Calculated properties

Within PET-OMat-S+D3(BJ) (machine-learned potential), Al$_{2}$NP (Amm2, orthorhombic) (remark: doubtful: it relaxed to a cell whose proportions differ from the given one's by over 8%) is found to have a lowest optical phonon at the zone centre (negative if imaginary) of -255.8 cm⁻¹.